Simulation summary

CoPt3 [Pm-3m]
functional: r²SCAN
shear modulus μ: 97 GPa
E: 257 GPa